Task: estimate the r2SCAN+rVV10 on rescaled PBEsol geometries result for adsorbed atomic Cu on the (100) surface of TiN (space group Fm-3m) (unreconstructed, with the step along [010], on the vicinal (501) surface with terraces 10.5 Å wide, one Cu per 8.4 Å of step, with Cu in the terrace's middle, bonded to 1 N of the terrace and 3 Ti of the terrace) (remark: not checked against measurements).
Answer: energy relative to its best terrace site 0.02 eV

Task: estimate the RPBE on rescaled PBEsol geometries result for adsorbed atomic Si on the (111) surface of Cu (space group Fm-3m) (unreconstructed, with the A step (close-packed, with a square microfacet), on the vicinal (557) surface with terraces 12.4 Å wide, one Si per 7.6 Å of step, with Si in the terrace's middle, bonded to 4 Cu of the terrace) (remark: not checked against measurements).
Answer: energy relative to its best terrace site 0.03 eV